BeGa2O4 (P21/m, no. 11) by HSE06 → calculated minimum direct band gap 4.84 eV
(101)-oriented ZrTi2Ga5 surface (I4/mmm, no. 139) by r²SCAN → work function 4.3 eV